First-principles data

Task: estimate the r2SCAN+rVV10 result for NiMnTiHfSi2 (No. 11).
Answer: E_form -0.80 eV atom⁻¹

Q: What does r2SCAN meta-GGA give for Tc2Fe2Mn2O9 (No. 165)?
A: The max. atomic moment is 3.87 μB and the saturation magnetic polarisation Js is 0.00 T.

Task: estimate the r2SCAN meta-GGA result for Co2Fe5(10-10) surface (No. 166).
Answer: WF 4.14 eV

Q: What does r2SCAN meta-GGA give for Fe5GeSi4 (No. 164)?
A: The total magnetic moment per atom is 0.00 Bohr magnetons per atom.

Q: What does r2SCAN meta-GGA give for InHg6AgSi4O4F24 (No. 5)?
A: The total magnetic moment per atom is 0.00 Bohr magnetons per atom.

Q: What does HSE06 hybrid DFT give for BiLiO2 (No. 43)?
A: The theoretical min. direct gap is 1.71 eV.

Q: What does r2SCAN+U+rVV10 give for GaSb3O6 (No. 14) (spin polarisation off)?
A: The E_form is -1.65 eV atom⁻¹.

Q: What does DFT (r2SCAN) give for Fe2ZnTe4 (No. 82) (start: r²SCAN)?
A: The r2SCAN mean-field band gap underlying one-shot GW is 0.38 eV.

Q: What does r2SCAN meta-GGA give for SiOF2 (Ama2)?
A: The crystallographic density Dx is 2.56 g/cm³, the energy above the lowest-energy combination of other phases is -9 meV per atom and the cohesive energy is 5.58 eV atom⁻¹.

Task: estimate the HSE06 hybrid DFT result for Cu3BO6 (No. 62).
Answer: theoretical VBM–CBM gap 1.62 eV

Q: What does r2SCAN+rVV10 give for ZrBi2O5 (No. 43)?
A: The E_form is -2.20 eV atom⁻¹.

Q: What does r2SCAN meta-GGA give for GeIrO4 (No. 113)?
A: The E_form is -1.38 eV atom⁻¹.

Task: estimate the r2SCAN meta-GGA result for BeSrRb2H6 (No. 26).
Answer: total magnetic moment per atom 0.00 Bohr magnetons per atom

Q: What does r2SCAN meta-GGA give for Ga2AlB3 (P-1)?
A: The volume is 11.9 Å³/atom.

Q: What does r2SCAN+rVV10 give for BiSc2F3 (I4mm)?
A: The crystallographic density Dx is 4.98 g/cm³, the energy above the lowest-energy combination of other phases is 39 meV per atom, the cohesive energy is 5.37 eV atom⁻¹ and the density of states at the Fermi energy is 0.07 per eV per atom.

Task: estimate the optB86b-vdW result for PdBe2Cl6 (No. 12).
Answer: total magnetic moment per atom 0.00 Bohr magnetons per atom

Task: estimate the r2SCAN+U result for FeMnO3 (No. 12).
Answer: elastic shear modulus 53 GPa and tensile modulus 139 GPa

Q: What does r2SCAN meta-GGA give for Ta2Hf2B2C3 (No. 164)?
A: The E_form is -0.90 eV atom⁻¹.

Task: estimate the r2SCAN meta-GGA result for Ni2La5SrN6(100) surface (No. 99).
Answer: surface energy σ 0.75 J/m^2

Task: estimate the r2SCAN+rVV10 result for Bi3SbPo2Te4 (No. 166).
Answer: total magnetic moment per atom 0.00 Bohr magnetons per atom

Q: What does BEEF-vdW against the same mixture relaxed again give for CdAuPtY (No. 216) (compare: mixture)?
A: The ΔE vs. competing-phase mixture (BEEF-vdW) is -1 meV per atom.

Q: What does r2SCAN meta-GGA give for Al2AuCr (No. 123)?
A: The total magnetic moment per atom is 0.00 Bohr magnetons per atom.

Task: estimate the r2SCAN meta-GGA result for PdCu4O5(102) surface (No. 15).
Answer: surface energy σ 1.28 J/m^2

Task: estimate the r2SCAN+rVV10 result for NiZnLa2S5 (No. 62).
Answer: E_form -1.66 eV atom⁻¹